Simulation summary

Calculations on Ag at the Au position (14-fold site) in monoclinic Au<sub>8</sub>BaZn<sub>4</sub> in No. 12 (site fraction 1/16) with r²SCAN yield a substitution energy of 0.1 eV.
With r²SCAN, we obtain for W2CoNi in C2/m (remark: doubtful: it includes the strain energy of another functional's geometry) a formation energy of 0.4 eV/atom.
With LDA, we obtain for the (110) face of tetragonal Ba<sub>2</sub>Cd in No. 139 (film thickness 8.9 Å) a calculated band gap of 0.0 eV.
Calculations on Br at the S position (site 2 of 2) in monoclinic AgS<sub>2</sub>SeY<sub>4</sub> in No. 10 (site fraction 1/8) with GGA-PBEsol yield a density of states within about 0.4 eV of the Fermi level of 0.540 states/eV per atom.
With r²SCAN, we obtain for tetragonal ordered Zr<sub>0.5</sub>Ti<sub>0.5</sub>NbNi<sub>2</sub>Si<sub>4</sub> in No. 107 a volume of 14 Å³/atom.
With MACE-MPA-0 (machine-learned potential), we obtain for YScGa6Al4N12 in C2 a bulk modulus of 160 GPa.
With MACE-MPA-0 (machine-learned potential), we obtain for NaScTiSnO6 in R3 a volume of 12 Å³/atom.
With r2SCAN+D3(BJ), we obtain for a neutral Se vacancy (next to 1 Ag and 3 Cd) in AgCd2GaSe4 in Cm (32-atom cell) a calculated widest gap near the Fermi level of 0.407 eV and a calculated gap between filled and empty levels of 0.407 eV. Measurements on undoped AgCd2GaSe4 (phase not stated) find a band gap of 1.74 eV (77 K, approximate value).
Calculations on Ta substituting for Zr in Hf2ZrS2Se4 in P-3m1 (1 in 4) with r2SCAN+D3(BJ) yield a lattice constant a of 3.699 Å, a lattice constant c of 18.29 Å, a mean distance from the doped site to its 6 nearest neighbours of 2.605 Å and a change in volume per atom of -1.303 %.
Calculations on trigonal Co<sub>10</sub>IrNi<sub>3</sub> in No. 156 with SevenNet-0 (machine-learned potential) yield a formation energy of 0.0 eV/atom.
Calculations on the (110) face of tetragonal InIr<sub>4</sub>Y<sub>5</sub> in No. 123 (film thickness 9.4 Å) with r²SCAN yield a surface energy of 1.3 J/m2.
With PBE0@PBE, we obtain for the (11-20) face of trigonal ordered Ga<sub>0.75</sub>Al<sub>0.25</sub>As in No. 156 (film thickness 4.0 Å) a calculated smallest direct gap of 3.286 eV. When Ga0.75Al0.25As (alloy, F-43m) is measured, the band gap is 1.81 eV (film, 300 K, direct, reflectivity).
Calculations on a neutral Te vacancy defect (site 6 of 8) in monoclinic BiSb<sub>3</sub>Sn<sub>2</sub>Te<sub>8</sub> in No. 8 (42 atoms/cell) with DD-RSH-CAM yield a calculated gap between filled and empty levels of 0.195 eV.
With vdW-DF2, we obtain for Si at the Zn position in chalcopyrite Sb<sub>2</sub>SnZn (site fraction 1/8) (remark: doubtful) a net spin moment of the cell of 0.433 μB and a largest spin moment on one atom of 0.019 μB.
With r²SCAN, we obtain for P at the Si position in tetragonal ordered Ge<sub>0.9</sub>Si<sub>0.1</sub> in No. 82 (site fraction 1/4) (remark: doubtful) a substitution energy of 0.4 eV.
Calculations on a neutral Ti-on-Mo antisite in hexagonal Co<sub>12</sub>Mo<sub>2</sub>TaTi in No. 187 (48 atoms/cell) with r²SCAN yield a mean outward shift of the defect site's first shell of neighbours of 0.013 Å and a largest shift of a host atom of 0.016 Å.